At the r²SCAN+rVV10 level, Ni3GeS5 (space group Pbca) shows a theoretical Eg of 0.0 eV.
According to r²SCAN, Ba2Sc2Se5 (space group P-3m1) has a theoretical Eg of 1.5 eV.
At the r²SCAN+U level, VOF (space group P2_1) shows a theoretical Eg of 1.1 eV.
According to r²SCAN, ZnGa2SiAs4 (space group I-42m) has a theoretical Eg of 1.3 eV.
According to HSE06, B17C5 (space group P1) has a theoretical Eg of 4.1 eV.
According to HSE06, ZnCo4S5 (space group I-4m2) has a theoretical Eg of 2.6 eV.
According to r²SCAN+rVV10, Mo5NiP2 (space group Fmmm) has a theoretical Eg of 0.0 eV.
At the r²SCAN+rVV10 level, InNbTe3 (space group P3) shows a theoretical Eg of 0.0 eV.